Simulation summary

Calculations on Si$_2$Te$_3$ in P$\bar{3}$1m with DFT-HSE06 yield an electronic DOS in a window of about ±0.4 eV centered on the Fermi energy of 0.259 states/eV per atom. Calculations on AlAsO4 in Cmmm with vdW-DF3-opt1 yield a polycrystalline shear wave velocity of 5.297 km s⁻¹ and an elastic Debye temperature θ$_D$ of 833.6 K. Calculations on a neutral missing Ga atom (site 2 of 2) in InGaSb$_2$ in C222 (36-atom cell, from the pure elements) with r²SCAN+rVV10 yield an energy of formation of 0.45 eV. With DFT-r2SCAN, we obtain for the (110) surface of CoPt2 in I4/mmm (9.6 Å film) an electronic DOS in a window of about ±0.2 eV centered on the Fermi energy of 0.823 states/eV per atom, a spin polarization around the Fermi energy of -50.70 % and a maximum spin magnetic moment on a single atom of 2.316 Bohr magnetons. With DFT-HSE06, we obtain for the (111) surface of vacancy-ordered double perovskite K2TiCl6 in Fm-3m (16.9 Å film) a mean nearest-neighbor separation of 2.574 Å, a slab thickness between the outermost nuclei of 14.22 Å and a separation of the closest pair of atoms of 2.314 Å. Calculations on the (100) surface plane of Mg$_2$YAu$_2$ in I4/mmm (8.1 Å film) with DFT-HSE06 yield a computed band-gap energy of 0.00 eV. With r²SCAN+SOC, we obtain for the (100) surface of Y2ZrP3 in I4/mmm (5.8 Å film) (remark: doubtful: it includes the strain energy of another functional's geometry) a surface energy γ of 1.64 J m⁻². Calculations on a Ti substitutional on Sc in ScZr$_3$O in Pm$\bar{3}$m (1 in 8) with DFT (LDA) (remark: doubtful: it includes the strain energy of another functional's geometry) yield an energy of substitution of 0.07 eV. Calculations on the (10$\bar{1}$0) surface plane of Ca$_6$NiSb$_2$ in P$\bar{6}$2m (21.4 Å film) with DFT-PBEsol yield a work function Φ of 2.84 eV. With DFT-r2SCAN, we obtain for the (010) surface plane of CuNiSbS$_3$ in P2$_1$2$_1$2$_1$ (7.4 Å film) a CBM depth below vacuum of 5.21 eV. Calculations on a P substitutional on C (site 4 of 4) in Ta$_5$V$_2$C$_7$ in R$\bar{3}$m (4.76% P) with HSEsol yield an electronic DOS in a window of about ±0.4 eV centered on the Fermi energy of 0.280 states/eV per atom. Calculations on Fe$_2$CuCo$_2$Pt$_4$ in C2/m with GAM (remark: doubtful: it includes the strain energy of another functional's geometry) yield a ΔE$_{mix}$ vs. C2/m Fe$_3$Co$_2$Pt$_4$ and C2/m Cu$_3$Co$_2$Pt$_4$ of 14.64 meV atom⁻¹. With optPBE-vdW, we obtain for Co$_2$Cu$_5$ in C2/m a computed band-gap energy of 0.00 eV. With DFT-r2SCAN, we obtain for the (100) surface plane of ZrMo$_4$ in I4/m (10.7 Å film) a surface energy γ of 2.68 J m⁻². Calculations on HfZrTiS3Se3 in R3 with PET-OMat-S+D3(BJ) (machine-learned potential) yield a bulk modulus B$_0$ of 41 GPa. With OFR2, we obtain for Ag8Sn in I4/mmm (remark: doubtful: it includes the strain energy of another functional's geometry) a ΔH$_f$ of 0.01 eV/atom. With DFT-PBEsol, we obtain for the (110) surface of Cs2SeCl6 in Fm-3m (3.6 Å film) a CBM depth below vacuum of 3.62 eV. With DFT-r2SCAN, we obtain for a Li substitutional on Al in delafossite AgAlO$_2$ in R$\bar{3}$m (1 in 16) an energy of substitution of 6.03 eV. Calculations on a 2D form of CrGaSe$_3$ in P2$_1$/m (2 layers) with BEEF-vdW yield an E$_{vac}$ − E$_{VBM}$ of 5.69 eV. Calculations on the (11-20) surface of La2Pd2SiAs in P-6m2 (8.6 Å film) with DFT-HSE06 yield a work function Φ of 3.79 eV. With DFT-PBEsol, we obtain for Al substituting for Ge in MgPt7Ge2Bi2 in Fmmm (1 in 4) an electronic DOS in a window of about ±0.4 eV centered on the Fermi energy of 0.554 states/eV per atom. Calculations on Nb$_2$NiAs in P2$_1$/m with DFT-PBEsol yield a ΔH$_f$ of -0.53 eV/atom. With DFT-HSE06, we obtain for a neutral missing Hf atom (site 2 of 2) in Hf$_2$CSn in R3m (28-atom cell) an electronic DOS in a window of about ±0.4 eV centered on the Fermi energy of 0.279 states/eV per atom. With optPBE-vdW, we obtain for Ru substituting for Co in MnCoGe in P63/mmc (1 in 12) (remark: doubtful: it includes the strain energy of another functional's geometry) an energy of substitution of 0.30 eV.